Computed values

[PBEsol] Hg2CdZn2Se2Te3 (Cm, #8): mixing energy relative to Cd3Hg2Se2Te3 and Zn3Hg2Se2Te3 in the Cm structure = 1.934 meV/atom
[revM06] Hg2Cd2ZnSe2Te3 (Cm, #8) (remark: doubtful: it includes the strain energy of another functional's geometry): mixing energy relative to Cd3Hg2Se2Te3 and Zn3Hg2Se2Te3 in the Cm structure = 1.366 meV/atom